Calculated properties

1. alpha-cristobalite-like CO2 (P41212): HSE06 computed E$_{gap}$ 8.83 eV
2. HfSn$_2$Se$_3$S$_3$ (R3): r2SCAN-L computed E$_{gap}$ 0.66 eV
3. In2Al5As4P3 (R3m), at 1 GPa: HSE06 computed E$_{gap}$ 1.43 eV
4. Sn2Si4C5Ge (Pmm2), at 15 GPa: HISS computed E$_{gap}$ 0.00 eV
5. Fr$_2$KI$_3$ (P-3m1), P-3m1 order with 33% unlike pairs: HSE06 computed E$_{gap}$ 4.51 eV
6. C$_6$H$_6$N$_2$O$_5$ (P2$_1$/c): HSE06+D3 computed E$_{gap}$ 4.11 eV
7. ordered In$_{0.25}$Al$_{0.75}$As (Fmm2): HSE06 computed E$_{gap}$ 2.18 eV
8. Li$_2$SrSnSe$_4$ (I-42m): GW (G0W0@HSE06) computed E$_{gap}$ 3.37 eV
9. Ca$_4$N$_2$Se (Cmcm), at 5 GPa: PBEsol computed E$_{gap}$ 0.89 eV
10. Rb4MoS4 (P-43m), +2.4% shear strain between [110] and [001]: HSE06@PBE computed E$_{gap}$ 1.43 eV
11. Ta$_6$NiPt (Pm-3): HSE06 computed E$_{gap}$ 0.00 eV
12. Rh4Au2Ni5 (P-1): HISS computed E$_{gap}$ 0.00 eV